Computed values

Compound, Space group, Case, Theory, Remark, Result
Mg₃AsN, P4/mbm, n-type carriers, HSE06+SOC, -, "S (900 K, doping 1e+18 cm⁻³) -636 μV K⁻¹; S (900 K, doping 1e+19 cm⁻³) -439 μV K⁻¹; S (900 K, doping 1e+20 cm⁻³) -248 μV K⁻¹; S (900 K, doping 1e+21 cm⁻³) -96 μV K⁻¹"
BaCuTeF, P4/nmm, holes, r2SCAN+SOC, "The undoped crystal's own electrons and holes change the coefficient by 10 μV/K or more up to 10¹⁸ per cm³ at 900 K, and the second set's often at heavier doping and lower temperature too. Those values hang on the gap, and on giving electrons and holes the same relaxation time. r2SCAN usually makes a gap too narrow. HSE06 gives these bands a gap of 1.72 eV", "S (900 K, doping 1e+18 cm⁻³) 609 μV K⁻¹; S (900 K, doping 1e+19 cm⁻³) 439 μV K⁻¹; S (900 K, doping 1e+20 cm⁻³) 249 μV K⁻¹; S (900 K, doping 1e+21 cm⁻³) 105 μV K⁻¹"
Li₃BN₂ (lithium boron nitride), P2₁/c, p-type conduction, r2SCAN+SOC, -, "S (900 K, doping 1e+18 cm⁻³) 786 μV K⁻¹; S (900 K, doping 1e+19 cm⁻³) 588 μV K⁻¹; S (900 K, doping 1e+20 cm⁻³) 391 μV K⁻¹; S (900 K, doping 1e+21 cm⁻³) 203 μV K⁻¹"
orthorhombic cesium dihydrogen arsenate, -, n-type carriers, r2SCAN+SOC, -, "S (900 K, doping 1e+18 cm⁻³) -551 μV K⁻¹; S (900 K, doping 1e+19 cm⁻³) -354 μV K⁻¹; S (900 K, doping 1e+20 cm⁻³) -170 μV K⁻¹"
Li₂ZnGeO₄ (lithium zinc germanate), Pmn2₁, n-type carriers, HSE06+SOC, -, "S (900 K, doping 1e+18 cm⁻³) -521 μV K⁻¹; S (900 K, doping 1e+19 cm⁻³) -324 μV K⁻¹; S (900 K, doping 1e+20 cm⁻³) -145 μV K⁻¹"
SiAsSe, Pnna, p-type conduction, r2SCAN+SOC, -, "S (900 K, doping 1e+18 cm⁻³) 765 μV K⁻¹; S (900 K, doping 1e+19 cm⁻³) 567 μV K⁻¹; S (900 K, doping 1e+20 cm⁻³) 368 μV K⁻¹; S (900 K, doping 1e+21 cm⁻³) 172 μV K⁻¹"
Sr₃TeSe₂, P-3m1, p-type conduction, r2SCAN+SOC, -, "S (900 K, doping 1e+18 cm⁻³) 607 μV K⁻¹; S (900 K, doping 1e+19 cm⁻³) 410 μV K⁻¹; S (900 K, doping 1e+20 cm⁻³) 223 μV K⁻¹; S (900 K, doping 1e+21 cm⁻³) 91 μV K⁻¹"
Au2TeS, Cm, electrons, HSE06+SOC, -, "S (900 K, doping 1e+18 cm⁻³) -32 μV K⁻¹; S (900 K, doping 1e+19 cm⁻³) -38 μV K⁻¹; S (900 K, doping 1e+20 cm⁻³) -87 μV K⁻¹; S (900 K, doping 1e+21 cm⁻³) -59 μV K⁻¹"
PbSe₃, P2₁/m, n-type carriers, r2SCAN+SOC, "The undoped crystal's own electrons and holes change the coefficient by 10 μV/K or more up to 10¹⁸ per cm³ at 300 K, up to 10¹⁹ at 600 K and up to 10²⁰ at 900 K, and the second set's often at heavier doping and lower temperature too. Those values, of which some even have their sign reversed, hang on the gap, and on giving electrons and holes the same relaxation time. r2SCAN usually makes a gap too narrow. HSE06 gives these bands a gap of 0.39 eV", "S (900 K, doping 1e+18 cm⁻³) 90 μV K⁻¹; S (900 K, doping 1e+19 cm⁻³) 51 μV K⁻¹; S (900 K, doping 1e+20 cm⁻³) -159 μV K⁻¹; S (900 K, doping 1e+21 cm⁻³) -114 μV K⁻¹"
WMgCa₂N₄, Pmn2₁, p-type conduction, HSE06+SOC, -, "S (900 K, doping 1e+18 cm⁻³) 786 μV K⁻¹; S (900 K, doping 1e+19 cm⁻³) 587 μV K⁻¹; S (900 K, doping 1e+20 cm⁻³) 390 μV K⁻¹; S (900 K, doping 1e+21 cm⁻³) 199 μV K⁻¹"
UK₂GeO₆, P4₂/m, n-type carriers, HSE06+SOC, "The electrons are so heavy that they may hop rather than move in bands, which the calculation assumes", "S (900 K, doping 1e+18 cm⁻³) -869 μV K⁻¹; S (900 K, doping 1e+19 cm⁻³) -670 μV K⁻¹; S (900 K, doping 1e+20 cm⁻³) -472 μV K⁻¹; S (900 K, doping 1e+21 cm⁻³) -276 μV K⁻¹"
Sc₄O₄Se₃, Amm2, p-type conduction, HSE06+SOC, -, "S (900 K, doping 1e+18 cm⁻³) 668 μV K⁻¹; S (900 K, doping 1e+19 cm⁻³) 471 μV K⁻¹; S (900 K, doping 1e+20 cm⁻³) 275 μV K⁻¹; S (900 K, doping 1e+21 cm⁻³) 103 μV K⁻¹"
SnCaSr, Pnma, n-type carriers, r2SCAN+SOC, "The undoped crystal's own electrons and holes change the coefficient by 10 μV/K or more up to 10¹⁸ per cm³ at 600 K and up to 10¹⁹ at 900 K, and the second set's often at heavier doping and lower temperature too. Those values hang on the gap, and on giving electrons and holes the same relaxation time. r2SCAN usually makes a gap too narrow. HSE06 gives these bands a gap of 0.64 eV", "S (900 K, doping 1e+18 cm⁻³) -276 μV K⁻¹; S (900 K, doping 1e+19 cm⁻³) -364 μV K⁻¹; S (900 K, doping 1e+20 cm⁻³) -229 μV K⁻¹; S (900 K, doping 1e+21 cm⁻³) -112 μV K⁻¹"
V₄SrCs₂O₁₂, P4/mmm, p-type conduction, HSE06+SOC, -, "S (900 K, doping 1e+18 cm⁻³) 794 μV K⁻¹; S (900 K, doping 1e+19 cm⁻³) 596 μV K⁻¹; S (900 K, doping 1e+20 cm⁻³) 398 μV K⁻¹; S (900 K, doping 1e+21 cm⁻³) 209 μV K⁻¹"
HgRb₂O₂, I4/mmm, p-type conduction, r2SCAN+SOC, -, "S (900 K, doping 1e+18 cm⁻³) 851 μV K⁻¹; S (900 K, doping 1e+19 cm⁻³) 653 μV K⁻¹; S (900 K, doping 1e+20 cm⁻³) 455 μV K⁻¹; S (900 K, doping 1e+21 cm⁻³) 260 μV K⁻¹"
SnZn₂F₆, P-31m, p-type conduction, HSE06+SOC, -, "S (900 K, doping 1e+18 cm⁻³) 723 μV K⁻¹; S (900 K, doping 1e+19 cm⁻³) 525 μV K⁻¹; S (900 K, doping 1e+20 cm⁻³) 330 μV K⁻¹; S (900 K, doping 1e+21 cm⁻³) 154 μV K⁻¹"
NaBS₂O₈, P2/c, n-type carriers, HSE06+SOC, -, "S (900 K, doping 1e+18 cm⁻³) -568 μV K⁻¹; S (900 K, doping 1e+19 cm⁻³) -371 μV K⁻¹; S (900 K, doping 1e+20 cm⁻³) -184 μV K⁻¹"
Cu2InGaTe4, I-4, holes, r2SCAN+SOC, "The undoped crystal's own electrons and holes change the coefficient by 10 μV/K or more up to 10¹⁸ per cm³ at 600 K and up to 10¹⁹ at 900 K, and the second set's often at heavier doping and lower temperature too. Those values, of which some even have their sign reversed, hang on the gap, and on giving electrons and holes the same relaxation time. r2SCAN usually makes a gap too narrow. HSE06 gives these bands a gap of 1.00 eV", "S (900 K, doping 1e+18 cm⁻³) -20 μV K⁻¹; S (900 K, doping 1e+19 cm⁻³) 368 μV K⁻¹; S (900 K, doping 1e+20 cm⁻³) 225 μV K⁻¹; S (900 K, doping 1e+21 cm⁻³) 97 μV K⁻¹"
CuPt-ordered InAs₀.₅P₀.₅, -, p-type conduction, HSE06+SOC, -, "S (900 K, doping 1e+18 cm⁻³) 537 μV K⁻¹; S (900 K, doping 1e+19 cm⁻³) 427 μV K⁻¹; S (900 K, doping 1e+20 cm⁻³) 246 μV K⁻¹; S (900 K, doping 1e+21 cm⁻³) 105 μV K⁻¹"
TlHg5Cl11, C2/m, electrons, r2SCAN+SOC, -, "S (900 K, doping 1e+18 cm⁻³) -594 μV K⁻¹; S (900 K, doping 1e+19 cm⁻³) -397 μV K⁻¹; S (900 K, doping 1e+20 cm⁻³) -206 μV K⁻¹; S (900 K, doping 1e+21 cm⁻³) -56 μV K⁻¹"
BiSb₃Te₆, Cm, p-type conduction, r2SCAN+SOC, "The undoped crystal's own electrons and holes change the coefficient by 10 μV/K or more up to 10¹⁸ per cm³ at 300 K, up to 10¹⁹ at 600 K and up to 10²⁰ at 900 K, and the second set's often at heavier doping and lower temperature too. Those values hang on the gap, and on giving electrons and holes the same relaxation time. r2SCAN usually makes a gap too narrow. HSE06 gives these bands a gap of 0.12 eV", "S (900 K, doping 1e+18 cm⁻³) 35 μV K⁻¹; S (900 K, doping 1e+19 cm⁻³) 59 μV K⁻¹; S (900 K, doping 1e+20 cm⁻³) 166 μV K⁻¹; S (900 K, doping 1e+21 cm⁻³) 77 μV K⁻¹"
rocksalt hafnium carbide, Fm-3m, p-type conduction, r2SCAN+SOC, "The undoped crystal's own electrons and holes change the coefficient by 10 μV/K or more up to 10²¹ per cm³ at 300 K, up to 10²¹ at 600 K and up to 10²¹ at 900 K, and the second set's often at heavier doping and lower temperature too. Those values, of which some even have their sign reversed, hang on the overlap, and on giving electrons and holes the same relaxation time. r2SCAN can close a real gap. HSE06 gives these bands no gap", "S (900 K, doping 1e+18 cm⁻³) -24 μV K⁻¹; S (900 K, doping 1e+19 cm⁻³) -24 μV K⁻¹; S (900 K, doping 1e+20 cm⁻³) -23 μV K⁻¹; S (900 K, doping 1e+21 cm⁻³) -12 μV K⁻¹"
YSeS, Immm, p-type conduction, r2SCAN+SOC, "The undoped crystal's own electrons and holes change the coefficient by 10 μV/K or more up to 10¹⁸ per cm³ at 600 K and up to 10²⁰ at 900 K, and the second set's often at heavier doping and lower temperature too. Those values, of which some even have their sign reversed, hang on the gap, and on giving electrons and holes the same relaxation time. r2SCAN usually makes a gap too narrow. HSE06 gives these bands a gap of 1.24 eV", "S (900 K, doping 1e+18 cm⁻³) -333 μV K⁻¹; S (900 K, doping 1e+19 cm⁻³) 1 μV K⁻¹; S (900 K, doping 1e+20 cm⁻³) 324 μV K⁻¹; S (900 K, doping 1e+21 cm⁻³) 145 μV K⁻¹"
HfMg₆O₈, Fm-3m, p-type conduction, r2SCAN+SOC, -, "S (900 K, doping 1e+18 cm⁻³) 861 μV K⁻¹; S (900 K, doping 1e+19 cm⁻³) 663 μV K⁻¹; S (900 K, doping 1e+20 cm⁻³) 464 μV K⁻¹; S (900 K, doping 1e+21 cm⁻³) 265 μV K⁻¹"
MoMg₃N₄, Pmn2₁, p-type conduction, r2SCAN+SOC, -, "S (900 K, doping 1e+18 cm⁻³) 856 μV K⁻¹; S (900 K, doping 1e+19 cm⁻³) 658 μV K⁻¹; S (900 K, doping 1e+20 cm⁻³) 460 μV K⁻¹; S (900 K, doping 1e+21 cm⁻³) 265 μV K⁻¹"
KAuF6, R-3m, holes, HSE06+SOC, "The holes are so heavy that they may hop rather than move in bands, which the calculation assumes", "S (900 K, doping 1e+18 cm⁻³) 845 μV K⁻¹; S (900 K, doping 1e+19 cm⁻³) 647 μV K⁻¹; S (900 K, doping 1e+20 cm⁻³) 448 μV K⁻¹; S (900 K, doping 1e+21 cm⁻³) 246 μV K⁻¹"
AlSiCN, P3m1, n-type carriers, r2SCAN+SOC, -, "S (900 K, doping 1e+18 cm⁻³) -718 μV K⁻¹; S (900 K, doping 1e+19 cm⁻³) -520 μV K⁻¹; S (900 K, doping 1e+20 cm⁻³) -324 μV K⁻¹; S (900 K, doping 1e+21 cm⁻³) -145 μV K⁻¹"
C4H14Li2O12P4, C2/c, electrons, r2SCAN+SOC, -, "S (900 K, doping 1e+18 cm⁻³) -596 μV K⁻¹; S (900 K, doping 1e+19 cm⁻³) -398 μV K⁻¹; S (900 K, doping 1e+20 cm⁻³) -208 μV K⁻¹; S (900 K, doping 1e+21 cm⁻³) -52 μV K⁻¹"
Dy₂B₄C, Immm, p-type conduction, r2SCAN+SOC, "The undoped crystal's own electrons and holes change the coefficient by 10 μV/K or more up to 10²¹ per cm³ at 300 K, up to 10²¹ at 600 K and up to 10²¹ at 900 K, and the second set's often at heavier doping and lower temperature too. Those values, of which some even have their sign reversed, hang on the overlap, and on giving electrons and holes the same relaxation time. r2SCAN can close a real gap", "S (900 K, doping 1e+18 cm⁻³) -9 μV K⁻¹; S (900 K, doping 1e+19 cm⁻³) -9 μV K⁻¹; S (900 K, doping 1e+20 cm⁻³) -9 μV K⁻¹; S (900 K, doping 1e+21 cm⁻³) -11 μV K⁻¹"
C6H6AgClN4O4, P-1, holes, HSE06+SOC, -, "S (900 K, doping 1e+18 cm⁻³) 781 μV K⁻¹; S (900 K, doping 1e+19 cm⁻³) 582 μV K⁻¹; S (900 K, doping 1e+20 cm⁻³) 384 μV K⁻¹; S (900 K, doping 1e+21 cm⁻³) 182 μV K⁻¹"
PtIn8O8, Fm-3m, electrons, r2SCAN+SOC, -, "S (900 K, doping 1e+18 cm⁻³) -385 μV K⁻¹; S (900 K, doping 1e+19 cm⁻³) -201 μV K⁻¹; S (900 K, doping 1e+20 cm⁻³) -72 μV K⁻¹"
In3GaF6, Fmmm, electrons, HSE06+SOC, -, "S (900 K, doping 1e+18 cm⁻³) -683 μV K⁻¹; S (900 K, doping 1e+19 cm⁻³) -485 μV K⁻¹; S (900 K, doping 1e+20 cm⁻³) -290 μV K⁻¹; S (900 K, doping 1e+21 cm⁻³) -110 μV K⁻¹"